Cu3Li3SeS2 in Cmcm | r²SCAN+rVV10 | density 4.32 g/cm³ | energy above competing phases 89 meV/atom | cohesive energy 3.66 eV/atom
CdGeS in Pmn21 | r²SCAN+rVV10 | formation energy -0.5 eV/atom
SnCoFeNbZrTe in R3m | r²SCAN+rVV10 | density 8.46 g/cm³ | cohesive energy 5.18 eV/atom
CuBaRb2 in P-3m1 | a learned potential, harmonic, on a structure that the potential relaxed and DFT didn't | lowest optical phonon at Γ (negative if imaginary) by a learned potential 8 cm⁻¹ | highest phonon at Γ without the LO shift by a learned potential 118 cm⁻¹ | lowest phonon among the waves that double the cell (negative if imaginary) by a learned potential 3 cm⁻¹ | most imaginary phonon (negative, or 0 if there is none) by a learned potential 0 cm⁻¹ | top of the phonon spectrum by a learned potential 129 cm⁻¹ | mean phonon frequency by a learned potential 61 cm⁻¹
GaCaC3 in P6/mmm | r²SCAN | formation energy -0.3 eV/atom
AlNi2Li in I4/mmm | r²SCAN | formation energy -0.4 eV/atom
nitric acid monohydrate in R3 | r²SCAN+rVV10 | formation energy -0.7 eV/atom
Ag2Pd3Sr in P6/mmm | r²SCAN, from the optical spectrum | plasma energy of the free electrons 4.36 eV
W2V2BiErO12 in P21 | r²SCAN+U (remark: 4f moments left out) | largest atomic moment 1.48 μB | magnetisation 0.22 T | lead of parallel spins over the best other order 1 meV per magnetic atom
V3Ta2Ge in P63/mmc | r²SCAN | volume 15 Å³/atom
KLa2CuO4 in P-3m1 | r²SCAN+U | formation energy -2.8 eV/atom
MgAgSb in P-43m | r²SCAN | density 6.28 g/cm³ | cohesive energy 2.63 eV/atom
AlIn2F9 in P321 | HSE06, on the structure from r²SCAN, of the electrons alone, at long wavelengths | birefringence in HSE06 0.004 | refractive index in HSE06 1.388
WNbLiO6 in P1 | r²SCANh | electronic permittivity 3.86 | lowest optical vibration at Γ 148 cm⁻¹ | highest vibration at Γ, with the longitudinal shift 904 cm⁻¹
Sr5Sb2O2 in Ima2 | HSE06 with spin-orbit coupling where it matters, averaged at 300 K, over all directions | mean hole mass in HSE06 0.37 mₑ
TiO2 in C2/m | r²SCAN | shear modulus 51 GPa | Young's modulus 136 GPa [experiment: TiO2 (phase not stated): shear modulus = 112 GPa, Young's modulus = 283 GPa (298 K, isotropic average from single-crystal elastic constants)]